DFT results

Compound, Symmetry, Method, Remark, Density of states within about 0.4 eV of the Fermi level [states/eV per atom]
HfTiSe3Te, P21/m, DFT-PBEsol, "doubtful: the average over energy may be far from the value at the Fermi level itself, and can even change the other way", 0.373